DFT results

amorphous indium gallium zinc oxide with an atomic ratio of In:Ga:Zn = 3:1:1, O atom (bonded to 2 In and 1 Zn; 2.11 Å from the defect) at interstitial H (charge -1; as a hydroxyl; nearest metals In at 2.5 Å, Zn at 2.7 Å, In at 2.7 Å, In at 2.8 Å and In at 3.1 Å) | LAK on r2SCAN geometries (remark: such values missed their lab check; a learned potential made the glass; it may ionize in a larger cell; metals trap two of the electrons, and in HSE06 such forms are almost never as stable as charge +1; includes a lasting rearrangement of the glass; the sign means little, as η is near 1) | NQCC C_Q for ¹⁷O: 4.18 MHz
amorphous Si<sub>3</sub>N<sub>4</sub> surface with 4.3 NH<sub>2</sub> nm⁻² and 4.3 NH nm⁻², reaction N-H* + Ru(cymene)(chd) → N-Ru(cymene)(chd·H)* (Ru(cymene)(chd) = (1,3-cyclohexadiene)(p-cymene)ruthenium), 1.16 nm² cell, gas at 10 Pa | transition-state theory on ωB97M-V//r2SCAN+rVV10 (remark: r2SCAN+rVV10 missed its lab check on sticking probabilities; a lower path may exist; crowded by its periodic images; its edge-sharing tetrahedra may be unusually reactive; one patch of a glass that a learned potential made; the slab has a lower form) | activation energy for reaction out of the adsorbed state from the Arrhenius equation at 250 °C: 1.99 eV | log10 of the surface reaction rate constant relative to the adsorbed state, k in s⁻¹, T = 250 °C: -5.6 | log10 of the rate constant of the reverse reaction in s⁻¹ at 250 °C: 5.6 | log10(forward TOF / s⁻¹) at 250 °C, without the back reaction: -9.5
InGaZnO<sub>4</sub> (amorphous, quench rate = 270 K/ps), In atom (neighbours O at 2.04, 2.06, 2.08 and 2.14 Å; nearest metal Ga at 2.87 Å; 2.43 Å from the defect) at an O vacancy (charge +2; the missing O was bonded to 2 In and 1 Ga; nearest metals Ga at 1.9 Å, In at 2.4 Å, In at 2.6 Å, Ga at 3.5 Å and Ga at 3.5 Å) | LAK on r2SCAN geometries (remark: such values missed their lab check, which had only other elements; a learned potential made the glass) | nuclear quadrupole interaction constant C_Q(¹¹⁵In): 276 MHz | quadrupole asymmetry parameter η: 0.63
gaseous V(O)H, name: hydridooxovanadium | PBE0-D3(BJ)//ωB97X-D3(BJ) (remark: not checked against measurements) | vertical ionization potential: 8.65 eV | AIE: 8.26 eV | electron affinity (vertical): 1.22 eV | adiabatic electron affinity: 1.31 eV | vertical electron detachment energy of the anion: 1.41 eV
the reaction Al(C2H5)3Cl* → Al(C2H5)3* + Cl* on Al-terminated γ-TiAl(110) | RPBE//rev-vdW-DF2 (remark: only an estimate, as no saddle converged) | activation barrier relative to the adsorbed reactant: 0.66 eV
layered hexagonal Al<sub>0.75</sub>Sc<sub>0.25</sub>N (layers constrained to be planar) doped with 6.25% Be on the cation sublattice and charge-compensated by 2.08% vacancies on the N sublattice, stress-free, one quasi-random Al33Sc12Be3N47 cell | r2SCAN+rVV10 | ECN of N: 4.5 | average bond distance of N to its bonded neighbors: 1.979 Å
the gas-phase dissociation RuO3F2⁺ (rearranged) → RuO3F + F⁺ | ωB97M-V//ωB97X-D3(BJ) (remark: not checked against measurements; the double hybrid and the other functionals disagree; unsure, as CCSD(T) disagrees) | dissociation energy D_0: 9.11 eV
splitting of chemisorbed CH<sub>3</sub>I into adsorbed CH<sub>3</sub> and an iodine adatom on Si-terminated MoSi<sub>2</sub>(112) with the tetragonal structure | RPBE//rev-vdW-DF2 (remark: not checked against measurements) | reaction energy with each species adsorbed separately: -2.12 eV
wurtzite GaN in P63mc, F on N's site next to a vacancy of Ga, net spin 2 μB at charge +1 and 1 μB at charge 0 | r²SCAN (remark: the spin is unsure; such values missed their lab check) | Franck–Condon relaxation energy in charge state +1 after a vertical transition from charge state 0: 0.37 eV | dimensionless Huang–Rhys coupling constant S for the defect relaxing in charge state +1 from its charge 0 geometry: 9.1 | effective phonon energy ħΩ in charge state +1, along the +1/0 configuration coordinate: 31 meV | Franck–Condon relaxation energy in charge state 0 after a vertical transition from charge state +1: 0.36 eV | dimensionless Huang–Rhys coupling constant S for the defect relaxing in charge state 0 from its charge +1 geometry: 7.9 | effective phonon energy ħΩ in charge state 0, along the +1/0 configuration coordinate: 35 meV
reaction MoH2Cp2* → MoH2(Cp)* + (Cp)* on Mo(110) precovered with 6.8 O per nm², 1.75 nm² cell | harmonic transition-state theory on RPBE//rev-vdW-DF2 (remark: may be too fast, as any rise to the separated fragments isn't counted) | log10 of the forward rate coefficient in s⁻¹ at 200 °C: 10.7 | log10 of the forward rate coefficient in s⁻¹ at 300 °C: 11.0 | log10 of the forward rate coefficient in s⁻¹ at 400 °C: 11.3 | log10(reaction probability per collision from the gas) at 300 °C, site blocking by the layer ignored: -0.8
amorphous indium gallium zinc oxide with an atomic ratio of In:Ga:Zn = 1:1:2, Zn atom (with a share of the trapped electrons; neighbours O at 1.94, 1.96 and 2.16 Å; nearest metal Zn at 2.53 Å; 2.77 Å from the defect) at interstitial H (charge -1; as a hydroxyl; nearest metals Ga at 2.5 Å, Zn at 2.8 Å, In at 2.9 Å, Ga at 3.0 Å and Zn at 3.3 Å) | r2SCAN ΔSCF (remark: not checked against measurements; a learned potential made the glass; metals trap two of the electrons, and in HSE06 such forms are almost never as stable as charge +1; includes a lasting rearrangement of the glass; without the cell's charged background, about 0.2 eV higher per unit of positive charge) | ΔBE(Zn 2p) relative to the Zn mean in the defect-free film: 0.23 eV
gaseous ScCl3(NHMe2)⁻, doublet, anion of: trichloro(dimethylamine)scandium | ωB97X-D3(BJ) | shortest center-to-ligand Sc-Cl distance: 2.420 Å | longest Sc(center)–Cl(ligand) distance: 2.478 Å | scandium–nitrogen distance: 2.390 Å | smallest Cl–Sc–Cl bond angle: 109 deg | widest Cl–Sc–Cl angle: 137 deg | smallest angle subtended at scandium by its chlorine and nitrogen neighbours: 80 deg
Si2H6 adsorbed on bare rutile SnO2(110), coverage 0.78 per nm², intact | r2SCAN+rVV10 (remark: at best metastable, as a reacted form is lower in r2SCAN+rVV10; some Bader basins are ill defined) | net Bader charge of the adsorbate: 0.16 e
wurtzite AlN with Mg on 6.25% of the cation sites and compensating vacancies on 2.08% of the N sites, stress-free, one quasi-random Al45Mg3N47 cell | LDA (remark: not checked against measurements) | unit-cell dimension a: 3.113 Å | c lattice parameter: 4.959 Å
amorphous Ga2O3, Ga atom (bonded to 4 O; 2.96 Å from the defect) at an O vacancy holding one H (charge +1; as H on metal; the missing O was bonded to 3 Ga; nearest metals Ga at 1.9 Å, Ga at 2.2 Å, Ga at 2.3 Å, Ga at 3.3 Å and Ga at 3.7 Å) | HSE06 on r2SCAN geometries (remark: such values missed their lab check; a learned potential made the glass; the sign means little, as η is near 1) | ⁷¹Ga NMR quadrupolar coupling parameter C_Q: -18.1 MHz
amorphous indium gallium zinc oxide with an atomic ratio of In:Ga:Zn = 10:1:1, In atom (bonded to 4 O at 2.01 to 2.10 Å), defect-free, quenched sample 4 | r²SCAN (remark: such values missed their lab check, which had only other elements; a learned potential made the glass) | nuclear quadrupole interaction constant C_Q(¹¹⁵In): 333 MHz | quadrupole asymmetry parameter η: 0.31